Within r2SCAN+rVV10, a shorted capacitor of wurtzite GaN (0001) between N-ended ZrN(111) electrodes (8 cation planes thick, rock-salt ZrN strained to fit the film, abrupt single-domain model, planes counted from the interface that the polarization points away from) (remark: not checked against measurements) is found to have a DOS(EF) of cation plane 7 of 0.0023 per eV per cation and a DOS(EF) of cation plane 8 of 0.018 per eV per cation. Within r2SCAN on r2SCAN+rVV10 geometries, a surface O atom (bonded to 3 Hf; 2.7 Å below the surface's top heavy atom; one of 12 alike) of a-HfO2 with F coverage of 6.7 nm⁻² (remark: one small patch, and a learned potential made the glass; the surface is metastable, as it has a lower form) is found to have an atoms-in-molecules (AIM) charge on O in the ground state of -1.30 e, a Bader charge of O with the core hole (hole charge included) of -0.78 e and a difference between the highest and lowest initial-state O 1s shifts of like atoms of 0.66 eV. A surface N atom (bonded to 3 Si, and to Ru of the adsorbate; 1.1 Å below the adsorbate-free surface's top heavy atom) beside the adsorbed product of the step N-H* + RuCp2 → N-Ru(C5H5)* + CpH on (0001)-oriented β-Si3N4 with surface concentrations of 6.0 × 10¹⁴ NH2/cm² and 6.0 × 10¹⁴ NH/cm² (coverage 0.67 × 10¹⁴ cm⁻²) was studied in PBEsol ΔSCF on r2SCAN+rVV10 geometries (remark: its lab check passed, but had no case like this; the product may have lower forms), where its N 1s XPS peak position on a binding-energy scale zeroed at the adsorbate-free surface's vacuum level and calibrated with one measured line equals 401.14 eV and its ΔBE(N 1s) vs. the substrate peak equals 0.59 eV. the dissociative attachment of a free electron to SiHI2 (gas phase, products SiI2⁻ and H) was studied in ωB97M-V//ωB97X-D3(BJ) (remark: not checked against measurements), where its thermodynamic threshold (T = 0 K) equals 0.29 eV. Within r2SCAN+rVV10, one molecule of H2S on a suspended single-layer h-BN nanosheet with a V6 pore (one hexagon removed) whose 6 edge atoms are each decorated with one H (saddle-point configuration for penetration) is found to have a highest harmonic vibrational frequency of the guest (sheet fixed) of 2697 cm-1, a 2nd largest harmonic wavenumber from the guest-only partial Hessian (sheet frozen) of 2645 cm-1, a guest harmonic frequency ω (mode 3 in descending order, sheet held stationary) of 1198 cm-1, a 4th highest harmonic vibrational frequency of the guest with the sheet fixed of 556 cm-1, a 5th highest harmonic vibrational frequency of the guest with the sheet fixed of 401 cm-1 and a 6th highest harmonic vibrational frequency of the guest with the sheet fixed of 315 cm-1. the copper adatom on the aluminum-terminated (11-1) face of CuAl in the C2/m structure (most stable displacive 1×1 reconstruction found, indexed in the β = 125° cell) was studied in RPBE (remark: the same calculation in r2SCAN missed its lab check on pure metals' adatoms; its lowest form is Cu on Al's site plus Al adatom; a lower form of the defect may exist; this form of the face wouldn't be stable in equilibrium; the path runs obliquely to this direction), where its diffusion barrier Em along [1-10] equals 0.49 eV, its Ea of diffusion ∥ [1-10], formation energy included, stoichiometric crystal at 300 °C equals 0.94 eV, its ΔE_mig (∥ [1-10], relative to lowest metastable state on path) equals 0.44 eV, its activation energy for migration across [1-10] equals 0.49 eV, its E_f + Em, diffusion ⊥ [1-10], stoichiometric, 300 °C equals 0.94 eV and its migration energy barrier Em across [1-10] with respect to the path's lowest metastable configuration equals 0.44 eV. Within LAK on r2SCAN geometries, an In atom (bonded to 5 O; 2.53 Å from the defect) at interstitial H (charge +1; as a hydroxyl; nearest metals Zn at 2.3 Å, Zn at 2.4 Å, Zn at 2.4 Å, In at 2.5 Å and Ga at 3.0 Å) in amorphous In-Ga-Zn oxide (In:Ga:Zn = 4:2:3) (remark: such values missed their lab check, which had only other elements; a learned potential made the glass) is found to have a nuclear quadrupole interaction constant C_Q(¹¹⁵In) of -160 MHz. a single S-for-Ir substitution 0.8 Å under the terminating Si plane of IrSi(011) (b < a < c setting, S relaxes off-site) was studied in RPBE on rescaled rev-vdW-DF2 geometries (remark: the same calculation in rev-vdW-DF2 missed its lab check on pure metals; reference state: a whole plane shifted sideways, so it may depend on the slab's size), where its ΔE_seg (this site minus the equivalent site at 3.5 Å depth) equals -1.62 eV.